Calculated properties

- CoRhPt (I4mm): r²SCAN ⟨q_Bader⟩(Co) 0.52 e, ⟨q_Bader⟩(Rh) -0.11 e, ⟨q_Bader⟩(Pt) -0.41 e